Calculations on gaseous Ni(allyl)2 (name: bis(allyl)nickel) with ωB97M-V without VV10//ωB97X-D3(BJ) (remark: not checked against measurements) yield a mean static electronic polarizability of 14.8 Å³. With ωB97M-V without VV10//ωB97X-D3(BJ), we obtain for gaseous Cu(PMe3) (name: (trimethylphosphine)copper) (remark: not checked against measurements) a mean static electronic polarizability of 19.3 Å³.